First-principles data

We ran DFT (PBE) on a (112̄0)-oriented surface of N2 W1 in P6₃/mmc (thickness t = 7.3 Å) and found that its average nearest-neighbour interatomic distance is 1.589 Å, its slab thickness between the outermost nuclei is 5.813 Å and its closest atom–atom distance is 1.330 Å. We ran DFT (PBE) on a sheet of SnGeSeTe in Pmc21 (2 layers) and found that its calculated electronic band gap is 0.76 eV. When the (010) surface of Ca2PbO4 in Pbam (9.7 Å film) is calculated with DFT (PBE), the electron affinity (EA) is 3.14 eV. We ran PET-MAD-S 1.6 (machine-learned potential) on a neutral Cu vacancy defect (site 2 of 2) in Cu6 Pt1 Rh1 in P6̄m2 (24-atom supercell, referenced to the pure elements) and found that its energy of formation is 1.27 eV.